We ran rSCAN on As1 In2 N1 (Pmn2_1, no. 31) (using the In2NSb cell parameters) and found that its density of states within about 0.2 eV of the Fermi energy is 0.269 states/eV per atom.

We ran PBE on Sr2RuSnO6 (I4/m) and found that its density of states within about 0.2 eV of the Fermi energy is 0.499 states/eV per atom, its degree of spin polarisation around E_F is -99.96 % and its largest local magnetic moment (spin contribution) is 1.059 μB.

We ran LDA on In1 Lu3 N1 (Pm-3m, no. 221) (using the Pr3InN cell parameters) and found that its density of states within about 0.2 eV of the Fermi energy is 0.421 states/eV per atom.

We ran revPBE on Lu1 Ni5 (P6/mmm, no. 191) ((11-20) in-plane biaxial strain of +2.4%, no out-of-plane cell relaxation) and found that its density of states within about 0.2 eV of the Fermi energy is 1.014 states/eV per atom, its degree of spin polarisation around E_F is -30.76 % and its largest local magnetic moment (spin contribution) is 0.382 μB.

When TaNbCN (P3m1) (-1.2% biaxial strain in the (0001) plane) is calculated with PBE, the density of states within about 0.2 eV of the Fermi energy is 0.365 states/eV per atom and the mean Fermi speed is 4.701 10⁵ m/s.

We ran LDA on Hf1 N1 Ti1 (Pmn2_1, no. 31) (+1.6% [010] uniaxial strain) and found that its density of states within about 0.2 eV of the Fermi energy is 0.486 states/eV per atom.

When Ti1 W1 (R3, no. 146) is calculated with r²SCAN, the density of states within about 0.2 eV of the Fermi energy is 0.756 states/eV per atom.

We ran optB88-vdW on zinc blende NbN and found that its density of states within about 0.2 eV of the Fermi energy is 0.716 states/eV per atom.